isolated neutral Br–Hg atom pair, lowest electronic state found, spin-unrestricted by scalar-relativistic r2SCAN → ⟨S²⟩ at 0.8 Å 0.76, ⟨S²⟩ at 0.9 Å 0.75, ⟨S²⟩ at 1 Å 0.75, ⟨S²⟩ at 1.1 Å 0.75, ⟨S²⟩ at 1.2 Å 0.75, ⟨S²⟩ at 1.3 Å 0.75
isolated neutral Li–Ir atom pair, lowest electronic state found, spin-unrestricted by scalar-relativistic r2SCAN → ⟨S²⟩ at 0.9 Å 0.00, ⟨S²⟩ at 1 Å 0.00, ⟨S²⟩ at 1.1 Å 0.00, ⟨S²⟩ at 1.2 Å 0.00, ⟨S²⟩ at 1.3 Å 2.03, ⟨S²⟩ at 1.4 Å 2.03
isolated neutral Br–Te atom pair, lowest electronic state found, spin-unrestricted by scalar-relativistic r2SCAN → ⟨S²⟩ at 1.3 Å 0.76, ⟨S²⟩ at 1.4 Å 0.76, ⟨S²⟩ at 1.5 Å 0.76, ⟨S²⟩ at 1.6 Å 0.76, ⟨S²⟩ at 1.8 Å 0.76, ⟨S²⟩ at 2 Å 0.76
isolated neutral Cu–Se atom pair, lowest electronic state found, spin-unrestricted by scalar-relativistic r2SCAN → ⟨S²⟩ at 0.25 Å 0.75, ⟨S²⟩ at 0.3 Å 0.75, ⟨S²⟩ at 0.35 Å 0.75, ⟨S²⟩ at 0.4 Å 0.75, ⟨S²⟩ at 0.45 Å 8.75, ⟨S²⟩ at 0.5 Å 0.76